Relaxed structures from a DFT study of these cases:
- a Ga dangling bond (backed by two As and one O) with added O near the interface of Al2O3 on cation-terminated In0.5Ga0.5As(001)
- a Ga dangling bond (backed by two As and one O) near the interface of Al2O3 on cation-terminated In0.5Ga0.5As(001)

They can include metastable forms and reference structures, such as a clean host or a free molecule. Learned potentials proposed many of the starting structures, and made any amorphous part.

A periodic cell (Al58As48Ga28HIn28O99, net moment 1 μB), relaxed in HSE06:
262
Lattice="11.849 0 0 0 11.7451 0 0.4268 0.5867 31.418" pbc="T T T"
In 6.516 5.631 0.03
In 0.495 0.1 0.076
Ga 9.092 3.128 0.083
O 7.876 10.583 0.128
Ga 2.674 3.293 0.232
In 11.425 6.609 0.277
In 6.149 0.052 0.463
Ga 8.974 9.267 0.844
Ga 2.93 9.164 0.85
As 4.406 4.719 1.522
As 7.662 1.803 1.66
As 10.274 4.701 1.654
As 1.699 1.664 1.833
As 1.557 7.466 1.824
As 7.543 7.456 1.754
As 10.566 10.764 1.879
As 4.449 10.618 2.012
In 0.069 3.218 3.119
In 5.951 3.26 3.085
Ga 9.045 0.361 3.22
Ga 3.124 6.076 3.181
Ga 8.909 6.068 3.243
In 6.023 8.956 3.291
In 0.104 9.111 3.318
Ga 3.033 0.342 3.397
As 1.71 4.631 4.629
As 7.66 10.535 4.623
As 4.493 1.791 4.721
As 10.342 1.832 4.709
As 7.546 4.625 4.692
As 4.361 7.582 4.727
As 10.327 7.566 4.675
As 1.707 10.543 4.791
In 6.065 0.237 6.132
In 0.124 6.121 6.115
Ga 8.987 9.071 6.13
In 11.919 0.309 6.161
Ga 3.067 3.216 6.156
Ga 8.955 3.225 6.178
In 6.002 6.131 6.165
Ga 3.056 9.075 6.223
As 7.615 1.731 7.631
As 1.699 1.751 7.626
As 4.416 4.671 7.639
As 10.365 4.674 7.614
As 1.678 7.593 7.639
As 7.607 7.62 7.609
As 4.455 10.547 7.635
As 10.34 10.547 7.607
Ga 3.07 0.275 9.08
Ga 8.991 0.272 9.082
In 6.022 3.205 9.096
In 11.954 3.209 9.108
Ga 3.056 6.135 9.094
Ga 8.994 6.149 9.055
In 6.019 9.064 9.113
In 11.923 9.076 9.08
As 7.627 4.699 10.542
As 10.358 7.576 10.548
As 1.675 10.553 10.528
As 7.619 10.556 10.542
As 4.425 1.749 10.56
As 10.361 1.728 10.568
As 1.692 4.7 10.573
As 4.438 7.561 10.576
In 6.062 0.315 12.011
In 11.957 0.262 12.048
Ga 3.077 3.244 12.019
Ga 9.004 3.246 12.002
Ga 3.018 9.041 11.955
Ga 8.971 9.051 11.96
In 6.038 6.107 12.084
In 11.953 6.144 12.071
As 4.395 10.533 13.334
As 10.357 10.441 13.433
As 1.649 1.841 13.466
As 7.682 1.78 13.476
As 10.363 4.673 13.549
As 1.686 7.634 13.536
As 7.637 7.643 13.504
As 4.506 4.581 13.568
Ga 3.049 0.282 14.727
Ga 9.052 11.97 14.837
Ga 3.075 6.092 14.905
In 5.997 9.18 14.859
Ga 9.065 6.232 14.982
In 11.832 8.997 15.043
In 6.104 3.06 15.14
In 11.926 3.232 15.1
As 1.573 10.738 16.202
As 4.427 7.662 16.322
As 7.472 10.769 16.287
As 4.46 1.43 16.356
As 7.523 4.923 16.424
As 10.45 1.494 16.451
As 1.774 4.711 16.483
As 10.408 7.492 16.681
Ga 2.842 9.104 17.402
Ga 8.384 2.281 17.496
Ga 8.758 9.139 17.518
Ga 3.071 2.918 17.643
O 8.464 4.125 17.694
In 6.237 6.646 17.844
In 0.456 0.484 18.06
O 1.523 8.005 18.171
In 0.495 6.194 18.281
In 6.012 12.059 18.287
O 7.37 8.232 18.429
O 1.621 2.143 18.599
O 7.803 1.295 18.982
O 4.346 3.339 18.951
O 2.799 10.032 19.103
O 8.777 10.181 19.141
O 3.39 6.027 19.522
O 4.311 0.703 19.625
Al 1.358 8.966 19.617
O 5.721 10.263 19.694
O 0.724 4.645 19.756
Al 4.597 4.843 19.798
O 6.06 5.878 19.789
Al 7.246 9.346 19.801
O 11.521 9.359 19.863
O 11.671 11.784 19.969
Al 1.168 2.981 20.08
Al 10.215 10.659 20.152
Al 4.024 10.793 20.168
O 11.826 6.989 20.475
Al 4.398 2.254 20.587
Al 8.033 1.455 20.765
O 11.482 2.519 20.815
O 6.3 2.203 20.91
Al 3.127 6.817 21.008
O 2.305 8.33 20.966
O 9.605 0.495 21.143
O 2.622 2.955 21.093
Al 0.481 5.534 21.243
O 7.212 8.235 21.218
O 4.789 4.03 21.378
Al 6.224 6.729 21.369
Al 11.03 8.355 21.351
O 9.612 9.55 21.429
O 8.603 3.1 21.461
Al 11.447 0.866 21.652
O 3.208 10.632 21.82
Al 10.321 3.295 21.94
Al 6.749 3.69 21.899
O 7.374 11.924 21.945
O 2.144 5.668 21.991
O 4.578 6.936 21.998
O 4.334 1.212 22.188
O 10.987 4.92 22.229
O 6.967 5.444 22.346
O 1.279 0.944 22.394
Al 3.094 4.095 22.442
O 9.922 7.396 22.475
Al 8.522 8.557 22.509
O 0.367 9.052 22.536
Al 2.181 9.256 22.485
Al 6.017 1.101 22.617
Al 9.016 11.49 22.821
Al 2.9 12.125 22.828
O 10.901 11.443 23.041
O 11.037 2.323 23.246
O 6.576 2.703 23.353
Al 10.313 6.036 23.493
O 1.634 3.756 23.615
O 2.907 8.104 23.642
O 4.184 4.765 23.697
O 8.581 9.96 23.682
Al 1.07 2.071 23.798
Al 3.833 6.569 23.809
O 7.629 7.684 23.842
Al 11.836 10.222 23.827
O 8.876 1.163 23.96
Al 7.323 5.979 24.035
O 1.814 10.329 24.079
O 8.987 5.173 24.239
O 6.202 0.474 24.387
O 2.822 1.292 24.369
O 11.781 6.362 24.447
Al 7.371 1.78 24.599
Al 1.212 5.112 24.735
O 5.294 6.813 24.753
Al 10.339 1.686 24.913
Al 8.199 8.938 25.106
Al 2.425 8.978 25.103
O 12.116 1.47 25.239
Al 5.063 4.684 25.247
O 6.827 4.795 25.243
O 11.051 9.554 25.247
O 2.658 5.942 25.258
O 6.379 9.553 25.405
O 9.5 7.563 25.558
Al 8.562 4.146 25.721
Al 11.428 7.77 25.713
O 10.264 3.365 25.795
Al 3.725 1.48 25.89
Al 5.42 8.166 25.905
Al 6.111 11.237 25.865
O 4.645 3.051 25.966
O 7.864 2.525 26.059
O 1.271 8.312 26.219
O 3.751 8.766 26.22
O 9.778 0.506 26.289
O 1.058 4.313 26.316
O 4.611 11.828 26.548
O 8.621 9.702 26.694
Al 10.312 10.511 26.7
Al 0.768 1.057 26.841
O 4.552 5.373 26.914
Al 2.643 5.112 27.023
O 2.422 1.495 27.126
Al 11.447 3.669 27.099
O 11.161 6.571 27.06
Al 9.398 6.658 27.063
O 6.594 7.48 27.091
O 12.124 11.185 27.062
O 6.98 12.06 27.218
O 8.736 5.055 27.259
Al 8.488 1.296 27.381
Al 2.627 8.1 27.599
Al 4.873 3.678 27.734
O 11.579 2.072 27.877
O 1.945 6.459 27.988
Al 7.657 8.845 28.035
Al 5.618 6.342 28.134
O 3.123 3.818 28.21
O 10.851 9.46 28.211
O 4.19 7.571 28.406
Al 5.443 12.132 28.358
O 4.934 2.11 28.47
O 8.775 2.684 28.532
O 6.276 4.63 28.479
Al 12.135 6.209 28.453
O 8.886 7.473 28.472
O 6.09 9.71 28.452
Al 0.396 10.415 28.611
Al 8.013 4.234 28.725
O 11.774 4.498 28.692
O 1.991 9.536 28.683
Al 3.105 1.963 28.758
O 9.263 12.076 28.842
O 3.742 11.912 29.144
Al 10.621 1.383 29.241
Al 5.218 8.568 29.429
Al 10.016 8.483 29.456
O 8.471 9.52 29.507
O 11.467 7.193 29.683
O 11.793 11.76 29.726
O 6.192 7.113 29.76
Al 3.055 10.483 29.756
Al 8.088 11.171 29.783
O 6.536 12.042 29.839
O 1.738 2.126 29.916
Al 0.655 3.529 30.022
O 8.319 4.754 30.445
O 10.902 2.673 30.561
O 4.199 9.383 30.579
H 4.149 3.233 30.683
O 1.505 4.633 31.073
O 10.455 8.794 31.183
O 2.17 10.783 31.242

A periodic cell (Al58As48Ga28HIn28O99, charge -1), relaxed in HSE06:
262
Lattice="11.849 0 0 0 11.7451 0 0.4268 0.5867 31.418" pbc="T T T"
In 6.533 5.605 0.031
In 0.491 0.101 0.073
Ga 9.102 3.12 0.083
O 7.878 10.575 0.111
Ga 2.661 3.284 0.224
In 11.443 6.584 0.262
In 6.157 0.052 0.438
Ga 8.978 9.26 0.824
Ga 2.931 9.175 0.855
As 4.397 4.723 1.514
As 7.653 1.807 1.653
As 10.267 4.706 1.654
As 7.538 7.46 1.745
As 1.686 1.669 1.834
As 1.551 7.475 1.821
As 10.553 10.769 1.874
As 4.451 10.639 2.003
In 0.062 3.232 3.116
In 5.941 3.268 3.077
Ga 9.033 0.371 3.214
Ga 3.119 6.091 3.172
Ga 8.904 6.083 3.237
In 6.019 8.971 3.278
In 0.092 9.121 3.31
Ga 3.031 0.357 3.391
As 1.695 4.657 4.623
As 7.642 10.559 4.618
As 4.478 1.814 4.718
As 10.321 1.858 4.698
As 7.53 4.645 4.682
As 4.346 7.608 4.715
As 10.312 7.587 4.672
As 1.694 10.563 4.778
In 6.052 0.267 6.132
In 11.905 0.341 6.139
Ga 3.049 3.244 6.148
In 0.111 6.149 6.113
Ga 8.972 9.101 6.123
Ga 8.937 3.253 6.175
In 5.989 6.161 6.151
Ga 3.04 9.102 6.216
As 1.669 1.788 7.611
As 7.598 1.763 7.632
As 4.395 4.709 7.622
As 10.335 4.72 7.608
As 1.654 7.633 7.633
As 7.58 7.663 7.595
As 4.429 10.585 7.626
As 10.322 10.591 7.586
Ga 3.036 0.316 9.07
Ga 8.977 0.301 9.084
In 11.917 3.245 9.094
In 6.003 3.254 9.085
Ga 3.038 6.175 9.08
Ga 8.97 6.209 9.054
In 5.998 9.112 9.107
In 11.904 9.138 9.07
As 4.397 1.791 10.528
As 1.648 4.752 10.54
As 7.598 4.76 10.526
As 10.309 7.68 10.537
As 1.649 10.603 10.533
As 7.607 10.586 10.544
As 10.334 1.769 10.565
As 4.408 7.616 10.557
In 6.038 0.358 11.977
Ga 3.03 3.282 11.97
Ga 8.967 3.297 11.989
In 11.926 6.25 12.013
Ga 2.996 9.09 11.963
Ga 8.936 9.112 12.039
In 11.918 0.301 12.065
In 6.039 6.206 12.072
As 4.431 10.548 13.315
As 1.661 1.865 13.438
As 7.578 1.877 13.441
As 4.411 4.71 13.468
As 10.318 4.798 13.453
As 1.629 7.707 13.526
As 10.28 10.569 13.504
As 7.606 7.675 13.589
Ga 3.103 0.304 14.694
Ga 8.961 0.421 14.886
In 11.943 3.397 14.929
Ga 3.055 6.202 14.901
In 5.957 3.25 15.006
In 5.963 9.228 14.96
Ga 8.976 6.148 15.064
In 11.783 9.078 15.063
As 1.647 10.748 16.126
As 4.513 1.494 16.309
As 10.328 1.897 16.28
As 7.474 10.853 16.347
As 1.801 4.722 16.417
As 4.421 7.646 16.392
As 7.62 4.611 16.522
As 10.33 7.531 16.671
Ga 2.769 9.085 17.472
Ga 3.044 2.872 17.618
Ga 8.718 9.212 17.607
In 0.268 0.599 17.66
In 6.33 6.463 17.77
Ga 8.923 2.936 18.026
In 0.409 6.147 18.131
O 1.393 8.012 18.19
In 6.088 0.437 18.319
O 7.257 8.183 18.336
O 1.569 2.116 18.539
O 10.65 11.379 18.54
O 7.911 1.546 18.9
O 4.315 3.316 18.928
O 9.84 4.012 19.136
O 2.728 9.979 19.134
O 8.563 10.054 19.295
O 3.435 6.041 19.527
O 4.307 0.682 19.577
O 0.767 4.699 19.715
Al 1.284 8.86 19.73
O 5.619 10.197 19.725
Al 4.599 4.81 19.779
O 6.091 5.798 19.77
Al 7.071 9.218 19.782
Al 1.183 2.985 20.032
Al 10.125 10.689 20.034
Al 3.965 10.77 20.145
O 11.713 9.728 20.265
O 11.922 7.225 20.484
Al 4.388 2.217 20.576
Al 8.101 1.433 20.71
O 11.519 2.431 20.745
Al 10.172 3.664 20.815
O 6.287 2.097 20.86
Al 3.19 6.821 21.019
O 2.373 8.327 21.031
O 9.797 0.485 21.116
O 2.628 2.951 21.066
Al 0.53 5.671 21.149
O 7.207 8.147 21.208
O 8.553 3.088 21.338
O 4.821 3.982 21.353
Al 6.245 6.641 21.359
Al 11.067 8.513 21.513
O 9.6 9.637 21.516
Al 6.765 3.624 21.831
O 3.184 10.646 21.828
O 10.925 4.955 21.894
O 7.482 11.899 21.875
O 2.162 5.679 21.969
O 4.624 6.897 22.021
Al 11.324 1.146 22.056
O 4.355 1.176 22.172
O 7.018 5.371 22.315
O 1.275 0.942 22.433
Al 3.101 4.088 22.435
Al 6.065 1.043 22.544
O 9.938 7.403 22.477
Al 8.501 8.527 22.507
Al 2.214 9.264 22.534
O 0.417 8.993 22.753
Al 9.08 11.369 22.791
Al 2.902 12.134 22.836
O 10.919 11.447 23.194
O 6.622 2.643 23.288
Al 10.35 5.908 23.323
O 11.181 2.333 23.361
O 1.694 3.759 23.622
O 4.206 4.763 23.681
O 2.972 8.122 23.68
O 8.546 9.909 23.713
Al 3.84 6.557 23.817
O 7.612 7.625 23.832
O 8.94 1.106 23.912
Al 1.118 2.086 23.875
Al 7.432 5.901 23.981
Al 11.904 10.254 23.953
O 9.057 5.123 24.204
O 1.882 10.362 24.159
O 6.262 12.163 24.329
O 2.864 1.322 24.371
O 11.764 6.27 24.367
Al 7.441 1.73 24.523
Al 1.225 5.084 24.732
O 5.249 6.774 24.826
Al 10.407 1.646 24.886
Al 8.187 8.883 25.122
Al 2.45 8.968 25.139
Al 5.093 4.737 25.243
O 6.869 4.781 25.211
O 12.187 1.443 25.325
O 2.662 5.922 25.266
O 11.052 9.529 25.304
O 6.368 9.515 25.419
O 9.476 7.545 25.573
Al 8.605 4.099 25.694
Al 11.411 7.722 25.661
O 10.281 3.314 25.824
Al 6.135 11.221 25.827
Al 3.752 1.498 25.891
Al 5.407 8.14 25.938
O 7.879 2.479 26.009
O 4.661 3.076 25.966
O 1.269 8.26 26.202
O 1.079 4.285 26.319
O 3.75 8.761 26.284
O 9.802 12.216 26.287
O 4.643 11.834 26.519
O 8.608 9.669 26.716
Al 10.303 10.478 26.727
Al 0.808 1.017 26.91
O 4.562 5.367 26.943
Al 2.655 5.092 27.022
O 11.165 6.536 27.028
O 2.462 1.478 27.148
Al 11.475 3.619 27.091
Al 9.399 6.623 27.058
O 6.585 7.463 27.126
O 12.144 11.15 27.108
O 8.74 5.017 27.241
O 6.995 12.026 27.204
Al 8.503 1.264 27.34
Al 2.62 8.071 27.623
Al 4.888 3.668 27.728
O 11.611 2.048 27.927
O 1.944 6.43 27.997
Al 7.653 8.808 28.048
O 3.139 3.803 28.225
Al 5.615 6.321 28.162
O 10.839 9.441 28.246
Al 5.458 12.113 28.33
Al 12.127 6.182 28.429
O 4.956 2.095 28.465
O 8.797 2.645 28.521
O 6.292 4.607 28.491
O 8.891 7.429 28.479
O 4.181 7.545 28.452
O 6.098 9.692 28.483
Al 8.031 4.202 28.708
O 11.772 4.474 28.681
O 1.981 9.504 28.715
Al 12.231 10.388 28.654
Al 3.134 1.953 28.769
O 9.259 12.033 28.826
O 3.764 11.89 29.136
Al 10.587 1.372 29.241
Al 10.011 8.443 29.465
Al 5.219 8.55 29.451
O 8.464 9.472 29.532
O 11.46 7.155 29.674
O 6.195 7.094 29.781
Al 3.063 10.47 29.755
Al 8.078 11.134 29.762
O 11.769 11.747 29.755
O 6.541 12.031 29.824
O 1.761 2.11 29.931
Al 0.654 3.502 30.001
O 8.333 4.729 30.435
O 10.899 2.659 30.569
O 4.203 9.376 30.597
H 4.157 3.229 30.694
O 1.491 4.616 31.061
O 10.468 8.769 31.188
O 2.178 10.792 31.24

A periodic cell (Al58As48Ga28HIn28O99, charge -1), relaxed in HSE06:
262
Lattice="11.849 0 0 0 11.7451 0 0.4268 0.5867 31.418" pbc="T T T"
In 0.472 0.104 0.044
In 6.514 5.607 0.016
Ga 9.1 3.13 0.088
O 7.873 10.572 0.104
Ga 2.644 3.286 0.219
In 11.437 6.585 0.249
In 6.156 0.045 0.448
Ga 2.921 9.171 0.835
Ga 8.972 9.257 0.816
As 4.393 4.716 1.522
As 7.656 1.803 1.661
As 10.27 4.707 1.661
As 7.534 7.454 1.743
As 1.675 1.658 1.827
As 1.55 7.471 1.818
As 10.551 10.763 1.869
As 4.443 10.624 2.003
In 0.062 3.221 3.125
In 5.943 3.264 3.085
Ga 9.037 0.361 3.221
Ga 3.121 6.087 3.179
Ga 8.902 6.078 3.242
In 6.017 8.961 3.284
In 0.093 9.117 3.309
Ga 3.025 0.349 3.39
As 1.7 4.646 4.634
As 7.645 10.545 4.63
As 4.479 1.802 4.724
As 10.328 1.84 4.717
As 7.535 4.636 4.698
As 4.353 7.595 4.734
As 10.316 7.579 4.68
As 1.694 10.552 4.79
In 6.055 0.256 6.142
In 0.114 6.138 6.124
Ga 8.977 9.086 6.139
In 11.909 0.321 6.17
Ga 3.055 3.231 6.163
Ga 8.943 3.239 6.192
In 5.996 6.146 6.177
Ga 3.045 9.091 6.232
As 1.683 1.772 7.636
As 10.346 4.703 7.627
As 7.595 7.645 7.625
As 4.439 10.572 7.646
As 10.328 10.563 7.622
As 7.603 1.744 7.652
As 4.404 4.688 7.651
As 1.663 7.614 7.652
Ga 3.054 0.299 9.1
Ga 8.98 0.283 9.113
In 6.011 3.228 9.119
In 11.931 3.232 9.117
Ga 3.045 6.156 9.108
Ga 8.985 6.186 9.086
In 6.012 9.101 9.13
In 11.912 9.1 9.107
As 10.35 1.747 10.587
As 4.413 1.766 10.58
As 1.661 4.729 10.58
As 7.618 4.728 10.56
As 4.423 7.601 10.58
As 10.34 7.626 10.594
As 1.658 10.583 10.556
As 7.611 10.571 10.588
Ga 3.035 3.257 12.017
Ga 8.995 3.268 12.026
Ga 3.009 9.074 11.984
In 6.051 0.337 12.055
In 11.938 0.287 12.092
In 6.049 6.179 12.089
In 11.94 6.182 12.105
Ga 8.963 9.089 12.058
As 4.4 10.54 13.376
As 1.655 1.849 13.5
As 7.631 1.854 13.505
As 4.424 4.69 13.5
As 10.309 10.548 13.53
As 10.363 4.683 13.56
As 7.643 7.634 13.589
As 1.664 7.688 13.563
Ga 3.073 0.301 14.78
In 5.992 9.189 14.928
Ga 8.999 0.371 14.951
In 5.988 3.244 15.031
Ga 3.059 6.16 14.95
In 11.939 3.259 15.123
Ga 9.017 6.119 15.08
In 11.82 9.059 15.082
As 1.599 10.754 16.25
As 4.527 1.511 16.334
As 7.462 10.817 16.339
As 4.502 7.605 16.392
As 10.373 1.686 16.549
As 7.648 4.614 16.547
As 1.769 4.75 16.494
As 10.382 7.5 16.674
Ga 2.871 9.062 17.429
Ga 8.769 9.17 17.54
Ga 3.088 2.943 17.628
In 6.421 6.502 17.825
In 0.397 0.532 18.068
Ga 8.9 2.971 18.097
O 1.505 7.99 18.148
In 6.096 0.452 18.319
In 0.409 6.187 18.297
O 7.382 8.218 18.405
O 1.656 2.147 18.565
O 7.874 1.562 18.934
O 4.362 3.345 18.94
O 2.824 9.992 19.105
O 9.777 4.074 19.208
O 8.773 10.203 19.159
O 3.454 6.053 19.515
O 4.317 0.702 19.578
Al 1.355 8.937 19.612
O 0.854 4.661 19.741
O 5.75 10.291 19.689
Al 4.626 4.841 19.792
O 6.115 5.84 19.793
Al 7.244 9.34 19.79
O 11.531 9.374 19.871
O 11.627 11.827 19.947
Al 1.209 2.971 20.057
Al 4.047 10.79 20.149
Al 10.233 10.698 20.184
O 11.87 7.002 20.438
Al 4.383 2.234 20.581
O 11.502 2.535 20.728
Al 8.006 1.458 20.763
O 6.249 2.141 20.896
Al 10.12 3.67 20.884
Al 3.168 6.822 21.002
O 2.313 8.312 20.96
O 2.652 2.947 21.083
O 9.578 0.522 21.154
Al 0.546 5.544 21.212
O 7.227 8.223 21.199
Al 11.032 8.35 21.336
O 8.486 3.125 21.383
O 4.813 4.026 21.37
Al 6.249 6.717 21.367
O 9.62 9.543 21.428
Al 11.365 1.045 21.79
O 3.228 10.609 21.805
Al 6.726 3.675 21.868
O 7.355 11.906 21.936
O 10.922 4.908 21.974
O 2.185 5.672 21.993
O 4.61 6.942 22
O 4.318 1.184 22.171
O 6.983 5.43 22.339
O 1.296 0.92 22.37
Al 3.115 4.081 22.443
O 9.921 7.364 22.444
Al 8.531 8.545 22.5
O 0.37 9.022 22.532
Al 2.186 9.248 22.468
Al 5.998 1.085 22.606
Al 9 11.491 22.825
Al 2.89 12.098 22.822
O 10.866 11.417 23.049
O 11.153 2.221 23.235
O 6.555 2.693 23.331
Al 10.33 5.91 23.344
O 1.672 3.742 23.603
O 2.91 8.096 23.631
O 4.205 4.765 23.689
O 8.561 9.949 23.674
Al 1.057 2.058 23.778
Al 3.832 6.562 23.8
O 7.617 7.672 23.826
Al 11.829 10.211 23.801
O 8.872 1.168 23.95
Al 7.384 5.956 24.007
O 1.81 10.319 24.06
O 9.018 5.165 24.222
O 6.203 0.475 24.385
O 2.848 1.26 24.368
O 11.761 6.282 24.362
Al 7.376 1.79 24.576
Al 1.221 5.08 24.716
Al 10.4 1.684 24.818
O 5.259 6.807 24.786
Al 8.187 8.926 25.097
Al 2.41 8.968 25.085
Al 5.083 4.709 25.239
O 6.851 4.803 25.228
O 11.05 9.53 25.224
O 12.168 1.5 25.286
O 2.656 5.926 25.251
O 6.367 9.546 25.41
O 9.475 7.569 25.564
Al 11.401 7.731 25.646
Al 8.593 4.128 25.691
O 10.273 3.344 25.771
Al 3.73 1.478 25.881
Al 5.399 8.165 25.914
Al 6.117 11.238 25.855
O 4.652 3.058 25.963
O 7.856 2.522 26.057
O 1.253 8.274 26.182
O 3.729 8.782 26.219
O 9.801 0.491 26.255
O 1.07 4.305 26.31
O 4.625 11.832 26.559
O 8.615 9.7 26.688
Al 10.319 10.498 26.673
Al 0.785 1.044 26.863
O 4.561 5.368 26.922
Al 2.647 5.105 27.009
O 11.159 6.548 27.015
Al 9.396 6.64 27.045
O 2.442 1.485 27.141
Al 11.459 3.638 27.063
O 6.589 7.481 27.097
O 12.134 11.168 27.058
O 8.752 5.029 27.244
O 6.989 12.05 27.213
Al 8.511 1.269 27.328
Al 2.611 8.095 27.58
Al 4.882 3.672 27.722
O 11.598 2.069 27.896
O 1.944 6.451 27.979
Al 7.662 8.831 28.023
Al 5.623 6.33 28.127
O 3.132 3.817 28.211
O 10.844 9.453 28.207
Al 5.445 12.135 28.343
Al 12.127 6.196 28.412
O 4.187 7.574 28.389
O 4.945 2.113 28.48
O 8.856 2.654 28.526
O 6.302 4.611 28.466
O 8.888 7.45 28.462
O 6.106 9.703 28.471
Al 12.224 10.42 28.614
Al 8.044 4.202 28.701
O 11.766 4.489 28.665
O 1.975 9.531 28.679
Al 3.117 1.965 28.759
O 9.248 12.044 28.81
O 3.75 11.91 29.15
Al 10.55 1.425 29.211
Al 10.017 8.464 29.441
Al 5.212 8.559 29.421
O 8.471 9.491 29.511
O 11.463 7.17 29.659
Al 3.048 10.479 29.74
O 11.758 11.776 29.718
O 6.17 7.091 29.763
Al 8.073 11.146 29.752
O 6.534 12.042 29.831
O 1.752 2.133 29.927
Al 0.644 3.523 29.991
O 8.324 4.728 30.433
O 10.895 2.68 30.565
O 4.188 9.375 30.571
H 4.149 3.249 30.691
O 1.48 4.633 31.059
O 10.462 8.774 31.174
O 2.16 10.787 31.228
